Calculated properties

With DFT (LDA), we obtain for a nanosheet of VPtSe4 (remark: doubtful) an E_vac − EF of 4.9 eV.

Calculations on the (11-20) surface plane of SrPdNiZn (R3m, No. 160) (thickness t = 8.5 Å) with DFT-r2SCAN yield an E_vac − EF of 3.5 eV.

Calculations on the (010) surface plane of PdSeI2 (P-1, No. 2) (thickness t = 12.8 Å) with SCAN+rVV10 yield an E_vac − EF of 5.7 eV.

With BEEF-vdW, we obtain for the (001) surface plane of B19 VPt (thickness t = 14.2 Å) an E_vac − EF of 5.2 eV.

Calculations on the (010) surface plane of Sc2CuGe2 (C2/m, No. 12) (thickness t = 6.0 Å) with DFT-r2SCAN yield an E_vac − EF of 4.0 eV.

Calculations on the (110) surface plane of HfNbMn2 (Fm-3m, No. 225) (thickness t = 4.3 Å) with HISS (remark: doubtful) yield an E_vac − EF of 4.0 eV.

Calculations on a (001)-oriented slab of NbIr (thickness ~10 Å, Hf replacing the outermost Nb atoms) with vdW-DF yield an E_vac − EF of 3.6 eV.

Calculations on the (0001) surface plane of tin sesquiselenide (Sn2Se3) (R-3c, No. 167) (thickness t = 9.7 Å) with vdW-DF-cx yield an E_vac − EF of 4.6 eV.

With r2SCAN+D3(BJ), we obtain for the (10-10) surface plane of YZrP2 (R-3m, No. 166) (thickness t = 5.5 Å) an E_vac − EF of 3.8 eV.

Calculations on the (100) surface of ZrAuCu (I4mm) (6.8 Å film) with r2SCAN+SOC yield an E_vac − EF of 3.8 eV.

Calculations on the (100) surface plane of Y2Ni2Sn (P4/mbm, No. 127) (thickness t = 3.6 Å) with DFT-PBEsol yield an E_vac − EF of 2.9 eV.

Calculations on a (100)-oriented slab of RhPdAs (approximately 8 Å thick, indexed in the ordered unit cell, with Co on the outermost Rh sites) with DFT-PBEsol yield an E_vac − EF of 4.7 eV.

Calculations on a (001) film of Hf2Zn3 (about 8 Å thick, with In for the outermost Zn) with DFT-HSE06 yield an E_vac − EF of 4.3 eV.

With mBEEF, we obtain for the (001) surface plane of BaZnSn2 (Cmcm, No. 63) (thickness t = 9.5 Å) an E_vac − EF of 3.6 eV.

With DFT-PBEsol, we obtain for the (11-20) surface plane of LiTiTe2 (P-3m1, No. 164) (thickness t = 9.7 Å) an E_vac − EF of 4.4 eV.

With DFT-PBEsol, we obtain for a (110)-oriented slab of Sc2NiAl (thickness ~9 Å, Ga replacing the outermost Al atoms) an E_vac − EF of 3.7 eV.